DFT results

Formula & Symmetry & Theory & Modulus of rigidity [GPa] & Young's modulus (Y) [GPa] & Poisson coefficient & ρ [g cm⁻³] & Bulk modulus [GPa] & Ranganathan–Ostoja-Starzewski anisotropy index & lab value \\
\hline
Sc$_{6}$Ru$_{5}$Cu & Immm, #71 & r²SCAN & 58.9 & 155 & 0.32 & 7.10 & 141 & 0.26 & - \\
TbCo12B6 & R-3m & r²SCAN & 119 & 301 & 0.27 & 8.34 & 218 & 0.23 & - \\
Cu$_{6}$Zn$_{2}$Al & C2/m, #12 & r²SCAN & 41.7 & 114 & 0.37 & 8.15 & 143 & 7.4 & - \\
Pt5Sb & Cmmm & r²SCAN & 33.8 & 96.5 & 0.43 & 18.8 & 226 & 2.1 & - \\
BaSrBi$_{2}$O$_{6}$ & P2$_{1}$, #4 & r²SCAN & 50.5 & 132 & 0.31 & 7.63 & 113 & 0.14 & - \\
Zn$_{2}$HfO$_{4}$ & C2/m, #12 & r²SCAN & 48.6 & 127 & 0.31 & 6.96 & 81.7 & 2.8 & - \\
WMoRuIr & Pmmm, #47 & r²SCAN & 162 & 417 & 0.29 & 16.2 & 329 & 0.82 & - \\
copper(II) gallate (CuGa$_{2}$O$_{4}$) & I4$_{1}$/amd, #141 & r²SCAN & 73.0 & 194 & 0.33 & 6.21 & 181 & 0.51 & CuGa2O4 (spinel, Fd-3m): density 6.17 g/cm³ (X-ray density) \\
C$_{12}$H$_{32}$N$_{2}$O$_{9}$ & C2, #5 & r2SCAN+rVV10 & 8.4 & 21.6 & 0.28 & 1.35 & 14.1 & 1.5 & - \\
Mg$_{3}$NbIr$_{4}$ & P4/mmm, #123 & r²SCAN & 98.8 & 252 & 0.28 & 12.9 & 188 & 0.16 & - \\
VFe$_{6}$Al & P4/mmm, #123 & r²SCAN & 81.9 & 209 & 0.28 & 7.07 & 154 & 1.4 & - \\
Ca$_{3}$LaAu$_{2}$ & Pmc2$_{1}$, #26 & r²SCAN & 12.8 & 34.0 & 0.33 & 5.97 & 32.1 & 1.3 & - \\
Ba3Zn5Sc2O11 & F-43m & r²SCAN & 51.1 & 133 & 0.31 & 5.72 & 114 & 0.32 & - \\
K2Na2P4O12·2H2O & P-1 & r²SCAN & 14.4 & 36.8 & 0.28 & 2.37 & 27.2 & 0.28 & - \\
Sr$_{2}$Pd$_{2}$Si & Fdd2, #43 & r²SCAN & 25.2 & 66.2 & 0.31 & 5.88 & 58.4 & 0.33 & - \\
AlSiSe$_{3}$ & P$\bar{3}$1m, #162 & r2SCAN+rVV10 & 21.3 & 53.5 & 0.26 & 4.25 & 26.7 & 8.8 & - \\
Cu$_{2}$Te$_{2}$O$_{5}$Br$_{2}$ & P$\bar{4}$, #81 & r²SCAN & 18.7 & 47.1 & 0.26 & 5.18 & 28.2 & 1.4 & - \\
CaSc$_{5}$ & Cm, #8 & r²SCAN & 29.3 & 72.5 & 0.24 & 2.72 & 46.0 & 0.20 & - \\
InIr$_{2}$O$_{6}$ & P2$_{1}$/m, #11 & r²SCAN & 83.5 & 219 & 0.31 & 9.56 & 189 & 0.46 & - \\
Y2Ag2Te3S & Cm & r2SCAN+rVV10 & 24.8 & 64.3 & 0.30 & 6.17 & 53.3 & 0.58 & - \\
Ni$_{4}$Zn$_{5}$Ga & C2/m, #12 & r²SCAN & 49.8 & 132 & 0.33 & 8.05 & 128 & 0.61 & - \\
ScSe$_{2}$ & P$\bar{1}$, #2 & r2SCAN+rVV10 & 18.9 & 47.7 & 0.26 & 4.46 & 30.0 & 3.6 & - \\
La$_{8}$AuAl$_{2}$ & C2/m, #12 & r²SCAN & 14.7 & 39.1 & 0.33 & 6.49 & 36.6 & 0.97 & - \\
ScTaCr$_{4}$ & F$\bar{4}$3m, #216 & r²SCAN & 77.9 & 208 & 0.33 & 8.55 & 209 & 0.09 & - \\